Co3 Ga2 Mn3 (R3m)
functional: r²SCAN
remark: 49% if the elements aren't told apart
area fraction of the dominant facet family in the Wulff shape: 26 %

B2 Ca1 O6 Ti1 (R3̄), (101̄4) facet
functional: r²SCAN
remark: with the H2O split
ΔE_ads(H₂O) at a metal/metalloid cation site: -1.18 eV
cation-site adsorption energy of H₂O relative to that of NH₃: 0.02 eV

RuSb (Pnma), (001) surface
functional: PBEsol
WF: 4.55 eV

Ho1 Nd3 O6 (R3̄)
functional: the study of doping limits (r2SCAN, against HSE06's band edges)
n-type doping limit (E_CBM − E_F): 0.10 eV
p-type pinning energy relative to the VBM: 0.63 eV

Bi2 O10 Te2 W1 (C2/c)
functional: HSE06
theoretical electronic band gap: 3.92 eV

Hf15 Ir16 La8 Pt1 (P4̄m2)
functional: r²SCAN
compression modulus: 138 GPa

Mo1 Nb4 Ta4 (I4/mmm), (110) facet
functional: r²SCAN
E_surf: 2.33 J/m^2

In (Fm-3m), (331) surface
functional: r²SCAN
WF: 3.96 eV
expt.: In (phase not stated): work function = 4.12 eV (polycrystal or average over low-index faces)

Au3 Sb1 (Pmmn)
functional: r²SCAN
V/N: 21.1 Å^3/atom

As8 Be4 K17 (R3̄m), treated as non-magnetic
functional: HSE06+D3
formation energy: -0.44 eV atom⁻¹

Cd8 P32 Si16 Ta1 Zn7 (I4̄)
functional: HSE06
theoretical electronic band gap: 0.61 eV

T2-phase Ta₅GeB₂, (001) facet
functional: r²SCAN
WF: 4.57 eV